Calculated properties

Ba$_2$CdZnO$_2$S$_2$ in #156
functional: SevenNet-0+D3(BJ) (machine-learned potential)
softest optical mode frequency at q = 0 (negative if unstable): 47.40 cm⁻¹

SrPdAuSi$_2$ in #119
functional: PBEsol
softest optical mode frequency at q = 0 (negative if unstable): 69.20 cm⁻¹

NaGeSb in P63mc
functional: PET-OMat-S (machine-learned potential)
softest optical mode frequency at q = 0 (negative if unstable): 29.40 cm⁻¹

ZrPtGa$_2$ in #62
functional: MACE-MPA-0 (machine-learned potential)
softest optical mode frequency at q = 0 (negative if unstable): 61.16 cm⁻¹

Ti$_3$Pt$_2$NiGe$_3$ in #156
functional: PBEsol
softest optical mode frequency at q = 0 (negative if unstable): 74.40 cm⁻¹

Fe2CoPdNi2 in C2/m
functional: MACE-MPA-0 (machine-learned potential)
softest optical mode frequency at q = 0 (negative if unstable): 110.8 cm⁻¹

Pb3SnSSe3 in Cm
functional: PET-OMat-S (machine-learned potential)
softest optical mode frequency at q = 0 (negative if unstable): 30.89 cm⁻¹

CaZrP in #129
functional: PBEsol
softest optical mode frequency at q = 0 (negative if unstable): 143.8 cm⁻¹

ZrRhAg$_2$ in #139
functional: SG4
softest optical mode frequency at q = 0 (negative if unstable): 120.0 cm⁻¹

ScPdP in P-62m
functional: PET-OMAD-S (machine-learned potential)
softest optical mode frequency at q = 0 (negative if unstable): 86.48 cm⁻¹

In$_4$GeS$_3$ in #139
functional: PBEsol
softest optical mode frequency at q = 0 (negative if unstable): 48.94 cm⁻¹

NbTi$_2$SiC$_4$ in #156
functional: PBEsol
softest optical mode frequency at q = 0 (negative if unstable): 88.05 cm⁻¹